DFT results

r2SCAN meta-GGA gives the (100) surface of Ho6Ni2Sn (space group Immm) (ending in Ho over Ho and Ho2Ni2Sn) a surface energy γ of 1.15 J/m2.